Calculated properties

crystal & symmetry & case & functional & remark & electron effective mass [m_e] & measured \\
\hline
Kr & Im-3m & - & TASK & - & 0.54 & Kr (solid, Fm-3m): electron mass 0.5 m_e (from Wannier series of methyl iodide impurity, impurity absorption spectra) \\
TlSbF$_{6}$ & R$\bar{3}$ & in the unit cell of TlUF$_{6}$ & TM & - & 1.02 & - \\
BaCrO$_{4}$ & I4$_{1}$/a & 5 GPa & PBEsol & - & 3.35 & - \\
beta-Zn$_{2}$V$_{2}$O$_{7}$ & - & +5.4% shear, axes [010] and [100] & r2SCAN & doubtful: the cells may differ in a second way, such as a distortion that only some of them made, so their differences needn't come from the stated change & 1.48 & - \\